Simulation summary

| crystal | space group | theory | result |
|---|---|---|---|
| Mg2Hf3O8 | P63mc | r²SCAN | unit-cell edge length a 6.290 angstrom; c-axis lattice parameter 9.289 angstrom |
| NaNCO | Cm | PBE | unit-cell edge length a 6.378 angstrom; cell length b 3.683 angstrom; c-axis lattice parameter 5.492 angstrom; ρ_calc 1.815 g/cm³; mean nearest-neighbor separation 1.522 angstrom; average distance from Na to its 6 nearest neighbors 2.503 angstrom |